Simulation summary

rev-vdW-DF2 predicts that atomic oxygen adsorbed on ruthenium (0001) with C2H5 preadsorbed at 5.9 per nm² (periodic surface cell of 1.02 square nanometres) has a net Bader charge on the adsorbate of -0.88 e, a work function change on adsorption of 0.09 eV and a highest harmonic wavenumber of the adsorbate of 488 cm-1.